Formula, Space group, Functional, Result
BaSe (barium monoselenide), "R3m, No. 160", r2SCAN with spin–orbit coupling, valence-band spin splitting Δ_v 0.00 meV; SOC-induced conduction-band spin splitting 0.00 meV
KAs2Se4, P-1, r2SCAN with spin–orbit coupling, valence-band spin splitting Δ_v 0.00 meV; valence-band spin-splitting constant 0.00 eV Å; SOC-induced conduction-band spin splitting 0.00 meV; linear spin-splitting coefficient of the conduction band 0.00 eV Å
RbLiCN2, P2/c, r2SCAN with spin–orbit coupling, valence-band spin splitting Δ_v 0.00 meV; valence-band spin-splitting constant 0.00 eV Å; SOC-induced conduction-band spin splitting 0.00 meV; linear spin-splitting coefficient of the conduction band 0.00 eV Å
Ca6Si6O17(OH)2, P-1, r2SCAN with spin–orbit coupling, valence-band spin splitting Δ_v 0.00 meV; valence-band spin-splitting constant 0.00 eV Å; SOC-induced conduction-band spin splitting 0.00 meV; linear spin-splitting coefficient of the conduction band 0.00 eV Å
Cs3BaGe2Br9, P-3m1, r2SCAN with spin–orbit coupling, valence-band spin splitting Δ_v 0.00 meV; valence-band spin-splitting constant 0.00 eV Å; split-off gap in the conduction band 0.16 eV; SOC-induced conduction-band spin splitting 0.00 meV; linear spin-splitting coefficient of the conduction band 0.00 eV Å
C6H4Cl2N2O, C2/c, r2SCAN with spin–orbit coupling, valence-band spin splitting Δ_v 0.00 meV; valence-band spin-splitting constant 0.00 eV Å; SOC-induced conduction-band spin splitting 0.00 meV; linear spin-splitting coefficient of the conduction band 0.00 eV Å
Cs2K3NaCl6, "C2/m, No. 12", r2SCAN with spin–orbit coupling, valence-band spin splitting Δ_v 0.00 meV; valence-band spin-splitting constant 0.00 eV Å; SOC-induced conduction-band spin splitting 0.00 meV; linear spin-splitting coefficient of the conduction band 0.00 eV Å
LiGaOS, "Pmc21, No. 26", r2SCAN with spin–orbit coupling, valence-band spin splitting Δ_v 0.00 meV; SOC-induced conduction-band spin splitting 0.00 meV
TlCdSeCl, P3m1, r2SCAN with spin–orbit coupling, valence-band spin splitting Δ_v 80 meV; SOC-induced conduction-band spin splitting 10 meV; linear spin-splitting coefficient of the conduction band 0.43 eV Å
CsSrGaSe3, "Cmcm, No. 63", r2SCAN with spin–orbit coupling, valence-band spin splitting Δ_v 0.00 meV; valence-band spin-splitting constant 0.00 eV Å; SOC-induced conduction-band spin splitting 0.00 meV; linear spin-splitting coefficient of the conduction band 0.00 eV Å
Cs2Rb3Br5, "C2/m, No. 12", r2SCAN with spin–orbit coupling, valence-band spin splitting Δ_v 0.00 meV; valence-band spin-splitting constant 0.00 eV Å; SOC-induced conduction-band spin splitting 0.00 meV; linear spin-splitting coefficient of the conduction band 0.00 eV Å
BaSr2Bi2, "P-3m1, No. 164", r2SCAN with spin–orbit coupling, valence-band spin splitting Δ_v 0.00 meV; valence-band spin-splitting constant 0.00 eV Å; SOC-induced conduction-band spin splitting 0.00 meV; linear spin-splitting coefficient of the conduction band 0.00 eV Å